[r2SCAN] trigonal La₂N (P-3m1): enthalpy of formation = -0.99 eV per atom
[r2SCAN] cubic TiMoNiAl (F-43m): enthalpy of formation = -0.23 eV per atom